Ga₂Mg₆O₉ [R-3m] by r2SCAN → volume 10 Å³/atom
Mo₂YN₃ [P4/mmm] by r2SCAN → volume 12 Å³/atom
Ga₂Mg₂PN₅ [Pc] by r2SCAN+rVV10 → volume 11 Å³/atom
Be₅Mn₂Nb₄Si [Amm2] by r2SCAN → volume 13 Å³/atom
B₂N₂Se [P2₁] by r2SCAN → volume 14 Å³/atom
Ga₂Zn₂O₅ [I4/mmm] by r2SCAN → volume 12 Å³/atom
Au₂Ni₂Se₅ [R-3m] by r2SCAN+rVV10 → volume 20 Å³/atom
Hf2WO7 [P1] by r2SCAN+rVV10 → volume 12 Å³/atom
TiMg₂O₄ [Cm] by r2SCAN → volume 11 Å³/atom
Mo₂BaO₆ [P-1] by r2SCAN → volume 15 Å³/atom
ZrAu₂NiO₄ [P4/mmm] by r2SCAN+U → volume 12 Å³/atom
Mg₂Gd₂O₅ [R-3m] by r2SCAN → volume 13 Å³/atom